crystal; space group; functional; formation energy per atom [eV/atom]
MnCoNd2O6; P21/m, no. 11; r2SCAN+U; -2.8
Cu2Si2S5; C2, no. 5; HSEsol; -0.6
YB3C3; Pmma, no. 51; DFT (PBE); -0.2
KNbMoO6; Pm; DFT (r2SCAN); -2.4